With the study of doping limits (r²SCAN+rVV10, against HSE06's band edges), we obtain for defect chalcopyrite CdAl2Te4 (I-4) a CBM energy minus n-type Fermi-level pinning energy of 0.55 eV and a p-type Fermi-level pinning energy above the valence-band maximum of 0.45 eV.
Calculations on LiCo3O6 (C2/m) with r²SCAN yield a density ρ of 4.77 g/cm^3, a decomposition energy ΔEd (compound minus competing phases) of 51 meV per atom and a cohesive energy of 4.63 eV atom⁻¹.
Calculations on Ta3Te4Se2 (C2/m) (scheme: MBD-FI, parts: layers) with HSE06+TS (on r²SCAN+rVV10's structures, with its gain from restacking) yield a HSE06 exfoliation energy E_exf with TS dispersion correction of 33.58 meV/Å².
Calculations on the (010) surface of Mn2Co3Al (Cmmm) (slab: large) with RPBE yield a RPBE ΔE_ads(*H) of -0.67 eV, a RPBE ΔE_ads(*N) of -1.15 eV and a RPBE adsorption energy difference E_ads(H) − E_ads(N) of 0.47 eV.
With r²SCAN+D4, we obtain for ordered Ta0.5Nb0.5Te2 (P1) a formation energy of -0.5 eV atom⁻¹.
Calculations on Ca3In2Cl8 (R-3m) with r²SCAN+rVV10 yield a density ρ of 2.56 g/cm^3, a decomposition energy ΔEd (compound minus competing phases) of 48 meV per atom and a cohesive energy of 3.92 eV atom⁻¹.
Calculations on Mg36TcIr17 (P4/mmm) (non-spin-polarized) with r²SCAN yield a volume per atom of 17 A^3/atom.
Calculations on MgHg2CdSe4 (I-42m) with r²SCAN+rVV10 yield a formation energy of -0.6 eV atom⁻¹.
Calculations on MgAl2S4 (R-3m) with r²SCAN+rVV10 yield a magnetization M of 0.0 Bohr magnetons per atom.
Calculations on the (10-1) surface of Ba3Si4P6 (P21/m) with r²SCAN yield a γ_surf of 0.6 J/m^2.
Calculations on the (101) surface of La3SbN2 (Pmmn) with r²SCAN yield a γ_surf of 0.8 J/m^2.
Calculations on ZnGa2GeN4 (I-42m) with r²SCANh yield a formation energy of -0.5 eV atom⁻¹.
With DFT-LDA, we obtain for the (30-1) surface of Bi3TeS6 (P21/m) a γ_surf of 0.3 J/m^2.
Calculations on Ag4ZrSe4 (I-42m) with HSE yield a calculated minimum vertical gap between the valence and conduction bands of 2.39 eV and a calculated SOC-corrected band gap of 1.89 eV.
With r²SCAN, we obtain for the (110) surface of Zr5Au3 (P4/mmm) (remark: perhaps lowered by a distortion) a γ_surf of 1.6 J/m^2.
Calculations on LuIn8Ga16Al7O48 (C2) with r²SCANh yield a magnetization M of 0.0 Bohr magnetons per atom.
Calculations on the (101) surface of PaZrCo (Fddd) (non-spin-polarized) with r²SCAN yield a γ_surf of 1.7 J/m^2.
Calculations on VBe8Sn3Si4P16 (I-4) with r²SCAN yield a volume per atom of 18 A^3/atom.
With r²SCAN, against HSE06's band edges, we obtain for Al(Si) in Cd2SnSiP4 (I-4) a donor ionization energy ΔED from the conduction band edge of 1.78 eV, an energy of the defect's acceptor level (E_VBM = 0) of 0.18 eV and a depth of the deepest CTL from the closest band edge of 0.18 eV.
Calculations on Ga7AlBi8 (F-43m) with GGA-PBEsol yield a magnetization M of 0.0 Bohr magnetons per atom.
Calculations on Zn16Ti7SnO32 (C2) with r²SCANh yield a formation energy of -2.3 eV atom⁻¹.
With r²SCAN, we obtain for ZnMnF6 (R-3) a formation energy of -2.7 eV atom⁻¹.
With r²SCAN, we obtain for the (10-14) surface of PuNi3-type YIr3 a work function φ of 3.7 eV.
Calculations on the (110) surface of Ba5Ru2O9(O2) (C2/c) with r²SCAN (remark: perhaps lowered by a distortion) yield a γ_surf of 0.8 J/m^2.